Compound	Symmetry	Method	Result
orthorhombic Sr3IrGa	Pmmn	r2SCAN	interband ε2 (3 eV) 8.9; interband ε2 (5 eV) 2.8
NiRu3P8	P2/m	r2SCAN	interband ε2 (3 eV) 16; interband ε2 (5 eV) 18
orthorhombic Zr6PdC4	Cmcm	r2SCAN	interband ε2 (3 eV) 12; interband ε2 (5 eV) 9.4
rhombohedral Ti2PdN	R3m	r2SCAN	interband ε2 (3 eV) 16; interband ε2 (5 eV) 9.2
monoclinic ScZr6Rh2	C2/m	r2SCAN	interband ε2 (0.5 eV) 93; interband ε2 (0.75 eV) 62; interband ε2 (1 eV) 44; interband ε2 (1.25 eV) 36; interband ε2 (1.5 eV) 29; interband ε2 (2 eV) 23
orthorhombic LaCoAl2	Cmcm	r2SCAN	interband ε2 (3 eV) 15; interband ε2 (5 eV) 7.6
YRhAgIn	F-43m	r2SCAN	interband ε2 (0.5 eV) 90; interband ε2 (0.75 eV) 31; interband ε2 (1 eV) 27; interband ε2 (1.25 eV) 20; interband ε2 (1.5 eV) 11; interband ε2 (2 eV) 11
monoclinic Sr2PdSb2	C2/m	r2SCAN+rVV10	interband ε2 (3 eV) 11; interband ε2 (5 eV) 6.9